Simulation summary

formula & space group & experiment & theory & result \\
\hline
YRh$_2$Si (yttrium rhodium silicide) & P6$_3$/mmc & - & r2SCAN & resistivity at 300 K (a) 100 μΩ cm; resistivity at 300 K (c) 16 μΩ cm \\
ZrSi2-type TiGe$_2$ & - & TiGe2 (Fddd): resistivity 20 μΩ cm & r2SCAN & resistivity at 300 K (a) 21 μΩ cm; resistivity at 300 K (b) 65 μΩ cm; resistivity at 300 K (c) 20 μΩ cm \\
SrGe$_2$ (strontium germanide) & P$\bar{3}$m1 & - & r2SCAN & resistivity at 300 K (a) 44 μΩ cm; resistivity at 300 K (c) 120 μΩ cm \\
Ti$_2$VSi$_6$ (titanium vanadium silicide) & C222 & - & r2SCAN & resistivity at 300 K (a) 14 μΩ cm; resistivity at 300 K (b) 13 μΩ cm; resistivity at 300 K (c) 16 μΩ cm \\